Computed values

At the r²SCAN level, intermetallic La$_{3}$ZrPd$_{12}$ (Im$\bar{3}$m, #229) shows a calculated band gap of 0.00 eV.

According to r²SCAN, intermetallic Sr$_{2}$Au (Pnnm, #58) has a bulk modulus of 23 GPa.